First-principles data

Formula & Case & Theory & Remark & Result \\
\hline
the aqueous cleavage of the Ta-O bond of TaO(OH)2-OTaO(OH)2 (a cluster model of Ta2O5) by HF2⁻ with NH4⁺ & 3 further explicit waters, etchant at 1 mol/L, its parts already together, an alternative to the lowest path found, a path on which the metal first binds the new group & ωB97M-V/C-PCM//B3LYP-D4 & this method missed its lab check; the vibrations don't confirm a saddle; the metal has fewer neighbors than in many solids, so may react far more easily than its film; the metal may hold too few waters; ωB97M-V's barriers on metals are below measured ones; forms with a further bridge, which can be much lower, were left out & effective activation Gibbs energy at 25 °C (maximum rise above the lowest preceding minimum, reactants included) 86.4 kJ mol⁻¹ \\
hydroxylated ($\bar{1}$11) surface of monoclinic HfO$_{2}$ with 2.3 terminal and 2.3 bridging OH groups per nm² & Si atom (in C4H12NSi; bonded to 2 H and N, and to O of the surface) of the adsorbed product of the step O-H* + SiH2(NEt2)2 → O-SiH2(NEt2)* + HNEt2, θ = 0.76 nm⁻² & PBEsol ΔSCF on r2SCAN+rVV10 geometries & its lab check passed, but had no case like this; the product may have lower forms & Si 2p3/2 binding energy (referenced to the vacuum level of the adsorbate-free surface, calibrated to one measured line) 106.06 eV \\